Q: What does HSE06 ΔSCF on r2SCAN+rVV10 geometries give for a C atom (in C3H7Cl2Si; bonded to 2 H, C and Si) of the adsorbed product of the step O-H* + Si(nPr)Cl3 → O-Si(nPr)Cl2* + HCl on α-cristobalite SiO2 (101) with silanol number α_OH = 4.9 nm⁻² (single silanols) (coverage 0.61 per nm²) (remark: not checked against measurements; the product may have lower forms)?
A: The core-level C 1s binding-energy shift (relative to C bonded to 2 H, C and Si in gaseous Si(nPr)Cl3) is -0.43 eV.

Task: estimate the PBEsol ΔSCF on r2SCAN+rVV10 geometries result for a C atom (in C2H6Al; bonded to 3 H and Al; C-Al 2.02 Å) of the adsorbed product of the step O-SiMe3* + Al2Me6 → O-Al2Me5* + SiMe4 (earlier: SiMe3(NMe2) binds at O-H and loses NMe2 as HNMe2) on hydroxylated α-Al2O3(0001) surface with 15.3 bridging OH groups per nm² (coverage 0.73 per nm²) (remark: not checked against measurements; the product may have lower forms).
Answer: core-level C 1s binding-energy shift (relative to C bonded to 3 H and Al in gaseous Al2Me6) -1.23 eV

Task: estimate the r2SCAN ΔSCF on r2SCAN+rVV10 geometries result for a C atom (bonded to 2 H and 2 C; one of 2 alike) of intact adsorbed butanal on hydroxylated m-HfO2(-111) with terminal and bridging OH coverages of 2.3 and 2.3 nm⁻² (coverage 0.76 per nm²) (remark: not checked against measurements; a bond of the surface opens).
Answer: core-level C 1s binding-energy shift (relative to C bonded to 2 H and 2 C in gaseous butanal, 1.52 and 1.52 Å from its heavy neighbours) -1.18 eV, initial-state part of the C 1s shift (relative to C bonded to 2 H and 2 C in gaseous butanal, 1.52 and 1.52 Å from its heavy neighbours) -0.11 eV and final-state (screening) part of the C 1s shift (relative to C bonded to 2 H and 2 C in gaseous butanal, 1.52 and 1.52 Å from its heavy neighbours) -1.07 eV

Task: estimate the r2SCAN ΔSCF on r2SCAN+rVV10 geometries result for a C atom (in CO; bonded to O, and to O of the surface) of reacted dicobalt hexacarbonyl tert-butylacetylene (split into C10H10Co2O4 (on Ir), CO (on Ir and O) and CO2 (with O from the slab, with no bond to the surface)) on Ir(111)-(2×2) with 0.25 ML of O in fcc sites (coverage 0.98 per nm²) (remark: not checked against measurements; other products may be lower).
Answer: core-level C 1s binding-energy shift (relative to C bonded to O and Co in gaseous CCTBA, after adding the adsorbate-free surface's work function) 1.35 eV, initial-state part of the C 1s shift (relative to C bonded to O and Co in gaseous CCTBA, after adding the adsorbate-free surface's work function) 1.37 eV and final-state (screening) part of the C 1s shift (relative to C bonded to O and Co in gaseous CCTBA, after adding the adsorbate-free surface's work function) -0.02 eV

Q: What does r2SCAN ΔSCF on r2SCAN+rVV10 geometries give for a C atom (in C8H10O2Ru; bonded to 3 C and Ru; one of 2 alike) of the adsorbed product of the step Ru(dmbd)(CO)3 → Ru(dmbd)(CO)2* + CO* (dmbd = 2,3-dimethylbutadiene) on bare W(110) (coverage 0.88 per nm²) (remark: not checked against measurements; the product may have lower forms; a charge-transfer final state, so the main line may lie higher)?
A: The core-level C 1s binding-energy shift (relative to C bonded to 3 C and Ru in gaseous Ru(dmbd)(CO)3, after adding the adsorbate-free surface's work function) is -1.74 eV and the final-state (screening) part of the C 1s shift (relative to C bonded to 3 C and Ru in gaseous Ru(dmbd)(CO)3, after adding the adsorbate-free surface's work function) is -2.14 eV.

Q: What does HSE06 ΔSCF give for a C atom (bonded to 1 C at 1.52 Å and 3 Si at 1.95 to 2.01 Å; 1.5 Å from the defect's centre; 1.3 Å into the 4H-SiC from the interface at the Si face (0001) of 4H-SiC) at a C dangling bond (backed by three C, a C on a Si site of the top layer) (charge +1; 1.2 Å into the 4H-SiC from the interface at the Si face (0001) of 4H-SiC) in a stack of SiO2/4H-SiC (polar faces, model 4) (remark: atoms' shifts narrowly missed their lab check; one small model of the interface)?
A: The core-level C 1s binding-energy shift (relative to the same atom without the defect) is 1.02 eV.

Task: estimate the RPBE ΔSCF on r2SCAN+rVV10 geometries result for a C atom (bonded to 3 H and Ga; C-Ga 2.03 Å) of intact adsorbed GaMe3 on Ru(0001) with one hcp-bound O atom per four top-layer Ru atoms (2×2 periodicity) (coverage 0.99 per nm²) (remark: not checked against measurements; at best metastable, as a reacted form is lower).
Answer: core-level C 1s binding-energy shift (relative to C bonded to 3 H and Ga in gaseous GaMe3, after adding the adsorbate-free surface's work function) -1.69 eV

Task: estimate the r2SCAN ΔSCF on r2SCAN+rVV10 geometries result for a C atom (in C2H4O2; bonded to 2 O and C, and to Si of the surface) of reacted acetic acid (inserted into a surface Si-Si bond) on Si(100)-(2×1), with one H on each dimer atom (coverage 0.85 per nm²) (remark: not checked against measurements; other products may be lower).
Answer: core-level C 1s binding-energy shift (relative to C bonded to 2 O and C in gaseous AcOH) -3.28 eV, initial-state part of the C 1s shift (relative to C bonded to 2 O and C in gaseous AcOH) -0.24 eV and final-state (screening) part of the C 1s shift (relative to C bonded to 2 O and C in gaseous AcOH) -3.04 eV

Q: What does r2SCAN ΔSCF on r2SCAN+rVV10 geometries give for a C atom (in C9H10O2Ru; bonded to O and Ru) of reacted RuCpEt(CO)2 (inserted into a surface Si-N bond) on amorphous Si3N4 surface with 4.3 NH2 and 4.3 NH groups per nm² (coverage 0.86 per nm²) (remark: not checked against measurements; one small patch, and a learned potential made the glass; the surface is metastable, as it has a lower form; other products may be lower)?
A: The core-level C 1s binding-energy shift (relative to C bonded to O and Ru in gaseous RuCpEt(CO)2) is -2.65 eV, the initial-state part of the C 1s shift (relative to C bonded to O and Ru in gaseous RuCpEt(CO)2) is -1.54 eV and the final-state (screening) part of the C 1s shift (relative to C bonded to O and Ru in gaseous RuCpEt(CO)2) is -1.11 eV.

Q: What does r2SCAN ΔSCF on r2SCAN+rVV10 geometries give for a C atom (bonded to 3 H and C) of intact adsorbed acetic acid on bare TiN(100) (coverage 0.86 per nm²) (remark: not checked against measurements; the hole is probably overscreened in this small cell; a charge-transfer final state, so the main line may lie higher)?
A: The core-level C 1s binding-energy shift (relative to C bonded to 3 H and C in gaseous AcOH, after adding the adsorbate-free surface's work function) is -1.89 eV and the final-state (screening) part of the C 1s shift (relative to C bonded to 3 H and C in gaseous AcOH, after adding the adsorbate-free surface's work function) is -2.08 eV.

Task: estimate the RPBE ΔSCF on r2SCAN+rVV10 geometries result for a C atom (bonded to 2 H and C, and to 2 Mo of the surface) of intact adsorbed C2H4 on 0.5 ML O(3-fold hollow)/Mo(110)-(2×1) (coverage 0.89 per nm²) (remark: not checked against measurements; a bond of the surface opens).
Answer: core-level C 1s binding-energy shift (relative to C bonded to 2 H and C in gaseous C2H4, after adding the adsorbate-free surface's work function) -2.10 eV

Task: estimate the PBEsol ΔSCF on r2SCAN+rVV10 geometries result for a C atom (in C4H10Ga; bonded to 2 H, C and Ga; one of 2 alike) of reacted GaEt3 (split into C4H10Ga (on Co and Si) and C2H5 (on Si)) on clean CoSi2(111) surface with Si–Co–Si trilayer termination (coverage 0.91 per nm²) (remark: not checked against measurements; other products may be lower).
Answer: core-level C 1s binding-energy shift (relative to C bonded to 2 H, C and Ga in gaseous GaEt3, after adding the adsorbate-free surface's work function) -1.31 eV

Q: What does PBEsol ΔSCF on r2SCAN+rVV10 geometries give for a C atom (bonded to 3 H and Si; one of 3 alike) of intact adsorbed SiMe3Cl on hydroxylated (-111) surface of monoclinic ZrO2 with 4.5 bridging OH groups per nm² (coverage 0.75 per nm²) (remark: not checked against measurements; at best metastable, as a reacted form is lower)?
A: The core-level C 1s binding-energy shift (relative to C bonded to 3 H and Si in gaseous SiMe3Cl) is -0.35 eV.

Task: estimate the PBEsol ΔSCF on r2SCAN+rVV10 geometries result for a C atom (bonded to H and 2 C, and to Ti of the surface) of intact adsorbed pyridine on bare C54-TiSi2(001) (coverage 0.64 per nm²) (remark: not checked against measurements; the thin slab distorts; the surface is metastable, as it has a lower form).
Answer: core-level C 1s binding-energy shift (relative to C bonded to H and 2 C in gaseous pyridine, 1.39 and 1.39 Å from its heavy neighbours, after adding the adsorbate-free surface's work function) -2.89 eV

Q: What does HSE06 ΔSCF on r2SCAN+rVV10 geometries give for a C atom (in C4H12NSi; bonded to 3 H and N; one of 2 alike) of reacted SiMe3(NMe2) (split into C4H12NSi (on Al and N) and CH3 (on Al)) on clean AlN(10-10) (coverage 1.08 per nm²) (remark: not checked against measurements; other products may be lower)?
A: The core-level C 1s binding-energy shift (relative to C bonded to 3 H and N in gaseous SiMe3(NMe2)) is 0.00 eV.

Q: What does r2SCAN ΔSCF on r2SCAN+rVV10 geometries give for a C atom (bonded to 2 H and 2 C) of intact adsorbed CpH on clean NiAl(110) (coverage 1.08 per nm²) (remark: not checked against measurements)?
A: The core-level C 1s binding-energy shift (relative to C bonded to 2 H and 2 C in gaseous CpH, after adding the adsorbate-free surface's work function) is -1.23 eV, the initial-state part of the C 1s shift (relative to C bonded to 2 H and 2 C in gaseous CpH, after adding the adsorbate-free surface's work function) is 1.50 eV and the final-state (screening) part of the C 1s shift (relative to C bonded to 2 H and 2 C in gaseous CpH, after adding the adsorbate-free surface's work function) is -2.73 eV.

Task: estimate the HSE06 ΔSCF on r2SCAN+rVV10 geometries result for a C atom (bonded to H, 2 C and Mg; C-C 1.42 Å, C-Mg 2.34 Å; one of 5 alike) of intact adsorbed MgCp2 on a-InGaZnO4 functionalized with OH at 6.9 groups/nm² (coverage 0.86 per nm²) (remark: not checked against measurements; one small patch, and a learned potential made the glass; the surface is metastable, as it has a lower form; partly dissociated, with a bond stretched by over 18%; a bond of the surface opens).
Answer: core-level C 1s binding-energy shift (relative to C bonded to H, 2 C and Mg in gaseous MgCp2) -1.40 eV

Q: What does HSE06 ΔSCF on r2SCAN+rVV10 geometries give for a C atom (in C2H5; bonded to 2 H and C, and to Si of the surface) of reacted C2H4 (turned into C2H5 (with H from the slab, on Si)) on H/Si0.5Ge0.5(100)-(2×1) with two H per dimer, one on each atom (coverage 0.82 per nm²) (remark: not checked against measurements; one random arrangement of the alloy; other products may be lower)?
A: The core-level C 1s binding-energy shift (relative to C bonded to 2 H and C in gaseous C2H4) is -2.06 eV.

Task: estimate the PBEsol ΔSCF on r2SCAN+rVV10 geometries result for a C atom (in C3H8N; bonded to 2 H, N and C) of the adsorbed product of the step Hf(NEtMe)4 → Hf(NEtMe)3* + NEtMe* on clean wurtzite ZnO(10-10) (coverage 0.75 per nm²) (remark: not checked against measurements; the product may have lower forms).
Answer: core-level C 1s binding-energy shift (relative to C bonded to 2 H, N and C in gaseous Hf(NEtMe)4) -0.67 eV

Q: What does r2SCAN ΔSCF on r2SCAN+rVV10 geometries give for a C atom (bonded to 2 H, N and C) of intact adsorbed BuNH2 on Cu(111) (clean surface) (coverage 1.14 per nm²) (remark: not checked against measurements; the hole is probably overscreened in this small cell)?
A: The core-level C 1s binding-energy shift (relative to C bonded to 2 H, N and C in gaseous BuNH2, after adding the adsorbate-free surface's work function) is -0.44 eV and the final-state (screening) part of the C 1s shift (relative to C bonded to 2 H, N and C in gaseous BuNH2, after adding the adsorbate-free surface's work function) is -2.18 eV.

Task: estimate the r2SCAN ΔSCF on r2SCAN+rVV10 geometries result for a C atom (bonded to H, N and C) of intact adsorbed pyridine on clean NiSi(010) surface (indexed in Pnma with b as the shortest axis) (coverage 0.89 per nm²) (remark: not checked against measurements; the thin slab distorts; the surface is metastable, as it has a lower form).
Answer: core-level C 1s binding-energy shift (relative to C bonded to H, N and C in gaseous pyridine, after adding the adsorbate-free surface's work function) -1.55 eV, initial-state part of the C 1s shift (relative to C bonded to H, N and C in gaseous pyridine, after adding the adsorbate-free surface's work function) 1.90 eV and final-state (screening) part of the C 1s shift (relative to C bonded to H, N and C in gaseous pyridine, after adding the adsorbate-free surface's work function) -3.45 eV

Q: What does PBEsol ΔSCF on r2SCAN+rVV10 geometries give for a C atom (bonded to 2 H, C and S) of intact adsorbed EtSH on bare cubic TaN(100), distorted (coverage 0.65 per nm²) (remark: not checked against measurements; the thin slab distorts; the surface is metastable, as it has a lower form; the slab is probably too thin, so it may be 0.4 eV off)?
A: The core-level C 1s binding-energy shift (relative to C bonded to 2 H, C and S in gaseous EtSH, after adding the adsorbate-free surface's work function) is -1.93 eV.